Computed values

crystal; space group; case; functional; remark; result
YScAg₄; C2/m, no. 12; -; SevenNet-0 (machine-learned potential); -; lowest Γ-point phonon frequency excluding acoustic modes (imaginary reported as negative) 69.32 cm-1
Ni₃Si; Pm3̄m, no. 221; -; HSE12s; -; lowest Γ-point phonon frequency excluding acoustic modes (imaginary reported as negative) 202.4 cm-1
CrRu₅; Cmmm, no. 65; -; DFT (PBEsol); -; lowest Γ-point phonon frequency excluding acoustic modes (imaginary reported as negative) 125.4 cm-1
Pb₄ZnS₅; R3̄m, no. 166; -; DFT (PBEsol); -; lowest Γ-point phonon frequency excluding acoustic modes (imaginary reported as negative) 28.25 cm-1
Cd₂SiS₄; I4̄2m, no. 121; -; DFT (r2SCAN); -; "lowest Γ-point phonon frequency excluding acoustic modes (imaginary reported as negative) 63.12 cm-1; mean high-frequency relative permittivity 4.852; orientationally averaged refractive index in the long-wavelength limit 2.203; birefringence Δn (n_e − n_o) -0.012"
In3GaP2As2; Amm2; +2.25% shear strain between [100] and [010]; PET-MAD-S 1.6 (machine-learned potential); -; lowest Γ-point phonon frequency excluding acoustic modes (imaginary reported as negative) 47.19 cm-1
V₂MoCu; P4/nmm, no. 129; -; DFT (PBEsol); -; "lowest Γ-point phonon frequency excluding acoustic modes (imaginary reported as negative) 62.70 cm-1; ab-plane electron-phonon resistivity at 300 K 18.67 uOhm cm; phonon-limited resistivity along the c axis at 300 K 32.97 uOhm cm; λ_e-ph 0.371; electronic MFP λ_e (T = 300 K) 7.638 nm"
SrNiAuCd; R3m, no. 160; -; SevenNet-l3i5 (machine-learned potential); -; lowest Γ-point phonon frequency excluding acoustic modes (imaginary reported as negative) 70.74 cm-1
Al₄AsS₃; I4/mmm, no. 139; -; DFT-LDA; -; lowest Γ-point phonon frequency excluding acoustic modes (imaginary reported as negative) 96.87 cm-1
Zr₂PtS₄Se₂; P3m1, no. 156; -; HSE06+D3(BJ); -; lowest Γ-point phonon frequency excluding acoustic modes (imaginary reported as negative) 31.06 cm-1
Sn3Si7; I-4m2; at 1.5 GPa; DFT (PBEsol); -; lowest Γ-point phonon frequency excluding acoustic modes (imaginary reported as negative) 24.85 cm-1
TiGe₂; I4/mmm, no. 139; on the lattice of MoGe2; DFT-LDA; -; lowest Γ-point phonon frequency excluding acoustic modes (imaginary reported as negative) 157.8 cm-1
Ba2SrPbPt2O6; Cm; +1.6% biaxial strain in the (010) plane; DFT (r2SCAN); -; lowest Γ-point phonon frequency excluding acoustic modes (imaginary reported as negative) 29.27 cm-1
Ta5W; Cmmm; -; DFT (r2SCAN); -; lowest Γ-point phonon frequency excluding acoustic modes (imaginary reported as negative) 91.34 cm-1
VSi2; Cmcm; -; PET-OMAD-S (machine-learned potential); doubtful: it relaxed to a cell whose proportions differ from the given one's by over 8%; lowest Γ-point phonon frequency excluding acoustic modes (imaginary reported as negative) 188.6 cm-1
NiAs-type IrSn; P6₃/mmc, no. 194; +1.5% biaxial strain in the (11-20) plane; hybrid DFT (HSE06); -; lowest Γ-point phonon frequency excluding acoustic modes (imaginary reported as negative) 103.2 cm-1